Computed values

crystal; system; method; remark; result
wet-chemical oxidation of the Ge-H bond in Ge(GeH3)(OH)2-H (cluster model for Ge) with an aqueous H2O2 solution; extra explicit H2O: 3, etchant: 1 mol/L, reaction type: multistep oxidation; ωB97M-V/SMD//B3LYP-D4; "this method missed its lab check; ωB97M-V's barriers for Ge and SiGe are far above those from measured etch rates"; "Gibbs free energy barrier at 25 °C (largest rise from the reactants or any preceding minimum) 146.0 kJ mol⁻¹; log10 of the Eyring rate constant per bond (s⁻¹) at 25 °C and 1 M etchant -12.8; Eyring log(k2/M⁻¹ s⁻¹) per bond at 25 °C and infinite dilution -12.8"
silicon nitride wet-etch step in which aqueous HF with HCl breaks the Si-N bond of the model cluster Si(OH)2F-NHSiH3; microsolvated by 3 additional H2O, c(preassociated etchant) = 1 mol/L, associative path; DLPNO-CCSD(T)/CBS//B3LYP-D4 plus ωB97M-V/SMD solvation; "this method missed its lab check; ωB97M-V's Si-N barriers are far below those from measured etch rates"; "Gibbs free energy barrier at 25 °C (largest rise from the reactants or any preceding minimum) 32.2 kJ mol⁻¹; lg(k/s⁻¹) per bond from Eyring theory at 25 °C and c(preassociated etchant) = 1 mol/L 7.1"